As_Ti in TiSi(210) (Si/Ti-terminated, site depth 0.4 Å), in the b < c < a setting
functional: RPBE on rescaled rev-vdW-DF2 geometries
remark: the same calculation in rev-vdW-DF2 missed its lab check on pure metals
substitution energy (As taken from gaseous AsH3 minus 3/2 H2, Ti returned to solid Ti): 1.54 eV
segregation energy (from the like site 5.1 Å deep, negative if this site is favored): -1.92 eV

atomic N adsorbed on bare monoclinic ZrO2(001), coverage 0.93 per nm²
functional: rev-vdW-DF2//r2SCAN+rVV10
remark: not checked against measurements; distant slab atoms move, so it may depend on the cell's size; the surface is metastable, as it has a lower form; a bond of the surface opens
adsorption energy (negative if bound): -2.63 eV
adsorption energy (against half a free N2 molecule): 2.53 eV

Si(110) surface with all other sites capped by H, band of the wag of NH2 bonded to Si (mixed with the motion of the slab's own bonds; one mode per cell) at the reacting site after the step NH3(g) → NH2* + H* (at two bonded surface atoms (bare Si and bare Si)), cell covering 1.3 square nanometres
functional: r2SCAN+rVV10
remark: the product may have lower forms
share of the named motion in the band: 79 %

bare GaN(10-10), N atom (bonded to 2 H and N, and to Ga of the surface; donating an H bond to N; one of 2 alike) of intact adsorbed N2H4, coverage 1.01 per nm²
functional: r2SCAN on r2SCAN+rVV10 geometries
Bader charge of N (ground state): -0.90 e
Bader charge of N (with the core hole, counting its charge): -0.97 e
adsorbate's gain of Bader electrons with the core hole (which overstates the charge transfer): 0.34

clean MgO(100) surface, ordered monolayer of the carboxylic acid C11H5F17O2 (R-COOH → RCOO* + H*, R = 1H,1H,2H,2H-perfluorodecyl, H* on a surface anion), areal density 3.79 nm⁻², 2-molecule supercell
functional: rev-vdW-DF2
remark: not checked against measurements
reaction energy per molecule (from the uncoated surface and the gas, negative if favourable): -2.00 eV
reaction energy per area (from the uncoated surface and the gas, negative if favourable): -7.6 eV/nm²

the reaction Rh(EtCp)(cod)* → Rh(EtCp)* + cod* on Rh(111) precovered with 1.3 (EtCp) per nm², 1.57 nm² cell, cod: 1,5-cyclooctadiene
functional: rev-vdW-DF2
remark: this method missed its lab check on clean surfaces' barriers; DFT didn't follow the whole path; the clean surface's value is doubtful
energy of the transition state less that on the clean surface, both relative to the gas: 0.26 eV

amorphous InGaZnO4 (cooled at 270 K/ps), metal with a share of the trapped electrons at an O vacancy holding one H (charge -1; with two electrons trapped on metals)
functional: LAK on r2SCAN geometries
remark: such values missed their lab check, which had only other elements; a learned potential made the glass; most sites may ionize in a larger cell; some sites aren't minima in HSE06; most sites include a lasting rearrangement of the glass; most sites are probably less stable than at charge +1
size of the quadrupole coupling C_Q of ¹¹⁵In (mean over 28 sites where that is In): 316 MHz
size of the quadrupole coupling C_Q of ¹¹⁵In (lowest of 28 sites where that is In): 97 MHz
size of the quadrupole coupling C_Q of ¹¹⁵In (highest of 28 sites where that is In): 573 MHz
scatter (1σ) of the size of the quadrupole coupling C_Q of ¹¹⁵In (over 28 sites where that is In): 110 MHz
size of the quadrupole coupling C_Q of ¹¹⁵In (mean over the 10 sites where it's bonded to 3 O): 345 MHz
size of the quadrupole coupling C_Q of ¹¹⁵In (mean over the 9 sites where it's bonded to 4 O): 271 MHz

o-hafnium(IV) oxide (Pca2_1), H_i-H_i complex, charge -2, C1 symmetry, local vibrational mode: the 2nd highest of 6
functional: r2SCAN
harmonic wavenumber: 1627 cm-1
harmonic wavenumber (96-site cell, one k-point): 1616 cm-1
harmonic wavenumber (D in place of H at both of the defect's H): 1160 cm-1

a single Hf adatom on bare WC(0001), ending in W
functional: transition-state theory on rev-vdW-DF2 with r2SCAN+rVV10's prefactor
remark: the same calculation in r2SCAN+rVV10 missed its lab check on barriers; only a scale, as the barrier is under 3 kT
rate per path of hopping in the easiest direction (400 °C): 1e+11 s⁻¹

amorphous Ga-Zn oxide (Ga:Zn = 2:1), Zn atom (with a share of the trapped electrons; neighbours O at 1.91, 1.93 and 2.45 Å; nearest metal Ga at 2.39 Å; 2.9 Å from the defect) at interstitial H (charge -1; as a hydroxyl; nearest metals Ga at 2.5 Å, Zn at 2.6 Å, Ga at 2.7 Å, Zn at 2.7 Å and Zn at 2.9 Å)
functional: r2SCAN
remark: not checked against measurements; a learned potential made the glass; metals trap two of the electrons; includes a lasting rearrangement of the glass; without the cell's charged background, about 0.2 eV higher per unit of positive charge; with the core hole its sign may differ
initial-state Zn 1s binding-energy shift (relative to its element's mean in the defect-free film): 0.35 eV
initial-state Zn 1s binding-energy shift (relative to the same atom without the defect): 0.49 eV

polar orthorhombic Pca2_1 phase of ZrO2 with 12.5% of its cations replaced by Al clustered on neighbouring sites and 3.12% of its O sites vacant for charge compensation, σ = 0, Zr28Al4O62 supercell
functional: PBEsol
mean static permittivity (at fixed strain): 28.8
static permittivity along the long axis a (at fixed strain): 21.5
static permittivity along b (at fixed strain): 29.0
static permittivity along the polar axis c (at fixed strain): 36.0

niobium monophosphide (I4_1md), free-standing 0.66 nm thick (112) film, asymmetric slab of 6 atomic layers, ordered O adlayer of 3.4 atoms/nm² on the Nb-terminated top surface, T = 300 K, transport along [11-1]
functional: r2SCAN
remark: not checked against measurements
ballistic conductance per width (Fermi level shifted by -0.2 eV): 2.01 G₀/nm
ballistic conductance per width (Fermi level shifted by -0.1 eV): 1.83 G₀/nm
ballistic conductance per width (Fermi level shifted by +0.1 eV): 2.02 G₀/nm
ballistic conductance per width (Fermi level shifted by +0.2 eV): 2.42 G₀/nm

bimolecular gas-phase exchange SiH(CH3)3 + SiH4 → SiH2(CH3)2 + SiH3CH3
functional: transition-state theory with Eckart tunneling on CCSD(T)//ωB97X-D3(BJ)
remark: not checked against measurements
log10 of the rate constant in cm³ molecule⁻¹ s⁻¹ (100 °C, high-pressure limit): -55.5
log10 of the rate constant in cm³ molecule⁻¹ s⁻¹ (200 °C, high-pressure limit): -46.6
log10 of the rate constant in cm³ molecule⁻¹ s⁻¹ (300 °C, high-pressure limit): -40.8
log10 of the rate constant in cm³ molecule⁻¹ s⁻¹ (400 °C, high-pressure limit): -36.7

beta-gallium sesquioxide, O_i-Ti_Ga complex, charge +1, on the Ga site with 6 O at 1.94 to 2.07 Å and the O site with 3 Ga at 1.84 to 1.94 Å, atom: O with 1 O at 1.50 Å, 1 Ti at 2.00 Å and 1 Ga at 2.08 Å, part of the defect
functional: r2SCAN ΔSCF
remark: such values missed their lab check
core-level O 1s binding-energy shift (relative to the mean over O's sites in the perfect crystal): 2.06 eV
initial-state part of the O 1s shift (relative to the mean over O's sites in the perfect crystal): 2.52 eV
final-state (screening) part of the O 1s shift (relative to the mean over O's sites in the perfect crystal): -0.46 eV

amorphous Ga-Zn oxide (Ga:Zn = 1:2), Ga atom (bonded to 4 O; 3.85 Å from the defect) at an O vacancy holding two H (charge 0; as two H on metals; the missing O was bonded to 1 Ga and 3 Zn; nearest metals Ga at 1.8 Å, Zn at 2.1 Å, Zn at 2.2 Å, Zn at 3.1 Å and Zn at 3.2 Å)
functional: LAK on r2SCAN geometries
remark: such values missed their lab check; a learned potential made the glass; includes a lasting rearrangement of the glass
quadrupole coupling C_Q of ⁷¹Ga: 9.4 MHz

the reaction CCHCHCC* → CHCHCC* + C* on Al/Ru-terminated RuAl(110)
functional: harmonic transition-state theory on RPBE//rev-vdW-DF2
log10 of the forward rate constant in s⁻¹ (200 °C): -0.9
log10 of the forward rate constant in s⁻¹ (300 °C): 1.6
log10 of the forward rate constant in s⁻¹ (400 °C): 3.4
log10 of the backward rate constant in s⁻¹ (300 °C, per site at unit coverages): 2.6

pristine tungsten (110) substrate, surface W atom (bonded to 10 W, and to Cl and P of the adsorbate; 0.1 Å above the adsorbate-free surface's top heavy atom) beside reacted PCl3 (split into P (on W) and 3 × Cl (on W)), at a coverage of 0.88/nm²
functional: r2SCAN+rVV10
remark: other products may be lower
shortest bond length W-W: 2.72 Å
longest bond length W-W: 3.20 Å
bond length W-Cl (to the adsorbate): 2.64 Å
bond length W-P (to the adsorbate): 2.78 Å

amorphous In-Ga-O with In:Ga = 2:1, O atom (bonded to 1 In and 3 Ga; to 1 In and 2 Ga without the defect; 3.24 Å from the defect) at an O vacancy holding one H (charge -1; as H on metal; the missing O was bonded to 2 In and 1 Ga; nearest metals Ga at 1.5 Å, In at 2.0 Å, In at 2.6 Å, In at 3.2 Å and Ga at 3.2 Å)
functional: r2SCAN
remark: not checked against measurements; a learned potential made the glass; it may ionize in a larger cell; metals trap two of the electrons, and in HSE06 such forms are almost never as stable as charge +1; without the cell's charged background, about 0.2 eV higher per unit of positive charge; with the core hole its sign may differ
initial-state O 1s binding-energy shift (relative to its element's mean in the defect-free film): 0.03 eV
initial-state O 1s binding-energy shift (relative to the same atom without the defect): -0.24 eV

CaF2 (Fm-3m), La on Ca's site next to interstitial F, in its lowest form at each charge
functional: HSE06
remark: not checked against measurements
relaxation volume (charge +1, Fermi level at the valence band top): 16.8 Å³
relaxation volume (charge +1, Fermi level at the conduction band bottom): 29.0 Å³

elementary step cyclo[CH(O)CHCHCH2CHCH]* → cyclo[CH(O)CHCHCHCHCH]* + H* on the Ir(100) surface
functional: rev-vdW-DF2
remark: this method missed its lab check
activation barrier from the adsorbed reactant: 0.64 eV

cubic diamond (carbon), S_C center, net spin moment: 1 μB for charge +1, 0 μB for charge 0
functional: HSE06
remark: such energies were too low in their lab check
vertical emission energy if radiative (electron capture at charge +1): 0.98 eV
vertical photoionization energy (electron release from charge 0): 2.10 eV
vertical emission energy if radiative (hole capture at charge 0): 3.20 eV
vertical photoionization energy (hole release from charge +1): 4.32 eV

dangling bond on an As atom bonded to one Al, one Ga and one In, near the interface of Al2O3 with As-terminated In0.5Ga0.5As(001), 1.1 Å into the In0.5Ga0.5As from interface 1, the upper As-terminated (001) face of In0.5Ga0.5As against Al2O3, total charge 0, reaction: As-H + H2O → As-OH + H2
functional: HISS
remark: one path at one site in one model; an end point may not be fully relaxed; may include a change elsewhere in the stack; more than one step, with one saddle converged; the path dips below its end; not checked against measurements
reverse barrier: 0.54 eV

tetragonal SrTiO3 (I4/mcm), Au on Ti's site, net spin 1 μB at charge -2 and 0 μB at charge -3
functional: HSE06 + one-dimensional multiphonon theory
remark: one charge is never the lowest (negative U); one vibration describes it poorly; depends on the cell's size; may include a distortion of the host itself; other routes probably dominate; depends on where the coupling is taken; such values missed their lab check badly, and real capture can be far faster
direct multiphonon capture cross-section at 300 K (hole capture at charge -3): 2.7e-16 cm²
direct multiphonon capture cross-section at 150 K (hole capture at charge -3): 3.1e-16 cm²
direct multiphonon capture cross-section at 450 K (hole capture at charge -3): 3.4e-16 cm²
direct multiphonon capture coefficient at 300 K (hole capture at charge -3): 1.8e-09 cm³/s
activation energy of the capture cross-section near 300 K (hole capture at charge -3): 0.01 eV

an extra Ag atom in fluorosilicate glass (SiOF) with 7% F, charge 0, mean over cells
functional: HSE06 on r2SCAN geometries
remark: not checked against measurements; the glass is a bond-switching model
barrier to migrate 10 Å from its lowest site: 0.99 eV

titanium (P6_3/mmc), free-standing 1.16 nm thick (0001) film, conduction along [1-100] at 300 K, 5 atomic planes thick
functional: r2SCAN
remark: not checked against measurements; magnetic here, unlike the bulk, perhaps spuriously; functionals differ widely on its moments
ballistic conductance per width: 7.44 G₀/nm
ballistic conductance per cross-sectional area: 0.497 ×10¹⁵ S/m²
ratio to the bulk's ballistic conductance per area: 0.836
ratio to the bulk's conductivity (at the same constant relaxation time): 0.739
share of the ballistic conductance in the better-conducting spin channel: 50 %

amorphous In-Ga-O with In:Ga = 1:5, Ga atom (bonded to 5 O at 1.85 to 2.07 Å), quenched structure 8, no defects
functional: HSE06 on r2SCAN geometries
remark: such values missed their lab check; a learned potential made the glass
quadrupole coupling C_Q of ⁷¹Ga: -14.9 MHz

SiClN(CH3)2–ScSi(010) adsorption system (scandium/silicon surface termination, Miller indices in the c < a < b setting)
functional: optB88-vdW//rev-vdW-DF2
remark: the same calculation in rev-vdW-DF2 missed its lab check; some starts fell apart, so it may be short-lived
formation energy (against CH4(g), NH3(g), SiH4(g), HCl(g) and H2(g)): -0.58 eV

intermediate in the aqueous cleavage of the B-O bond of [B(OH)3-OSiH3]⁻ (a cluster model of borosilicate glass) by HF, 3 further explicit waters, etchant at 1 mol/L, dissociative path; at this point: with the bond broken and nothing in its place
functional: ωB97M-V/SMD//B3LYP-D4
intrinsic atomic orbital charge on the central B: 0.95 e
intrinsic atomic orbital charge on the leaving O: -0.95 e

bilayer of GaSe-type Ga2SeTe (Se-Ga-Ga-Te from the bottom) on SnSe2 in AbC AccA stacking, stacking order: bottom → top, anions: uppercase, in-plane lattices: strained to match
functional: optB86b-vdW
remark: not checked against measurements; rough, as the gap is nearly or fully closed
computed band gap: 0.1 eV

Si–Si bond cleavage by aqueous NH2O⁻ at the (100)-like SiF2-Si edge site of the H-terminated Si10 cage cluster, extra explicit waters: 3, etchant: 1 M, mechanism: associative
functional: ωB97M-V/C-PCM//B3LYP-D4
remark: this method missed its lab check
Gibbs energy of the product complex relative to the separated reactants (25 °C): -152.5 kJ/mol

interstitial H in amorphous In-Si-Zn oxide (In:Si:Zn = 3:1:2), 145-atom sample no. 3
functional: HSE06
remark: a learned potential made the glass; the activation energy is too high, to judge by measurements on In-Ga-Zn oxides
long-range migration barrier from the deepest site (charge +1): 1.10 eV

Pca2_1 Hf0.5Zr0.5O2(111) ferroelectric capacitor with Pt(111) electrodes under short-circuit boundary conditions, 6 cation planes thick, ordered alloy, fcc Pt strained to fit the film, abrupt single-domain model, polarization counted from cubic fluorite, with Nb in place of all the outermost cations and 1/2 O added for each outermost cation at its top interface, polarized away from the top interface
functional: RPBE on r2SCAN+rVV10 geometries
remark: the same calculation in HSE06 missed its lab check; an electrode reconstructed
electron barrier (interface that the polarization points away from): 1.78 eV
electron barrier (interface that the polarization points toward): 2.18 eV
hole barrier (interface that the polarization points away from): 2.32 eV
hole barrier (interface that the polarization points toward): 1.92 eV